Q: What does RPBE on rescaled r2SCAN geometries give for F trapped at a vacancy of N in Ta4N5 (I4/m) (the lowest of the inequivalent N sites, F next to 4 Ta and 12 N) (remark: not checked against measurements; includes the vacancy's move to another kind of site)?
A: The binding energy E$_{b}$ between the vacancy and the F interstitial (zero-point vibrations omitted, positive if binding is favourable) is 3.20 eV and the energy released when the vacancy captures an interstitial F atom (positive if exothermic, with r²SCAN zero-point correction) is 3.23 eV.